{"formula": "MoCu5", "sg": "P2/m, No. 10", "xc": "optPBE-vdW", "reflectance at 589 nm [%]": 52.09, "refractive index at 589 nm": 3.584, "k at 589 nm": 2.986, "refractive index at 193 nm": 1.456, "k at 193 nm": 1.926}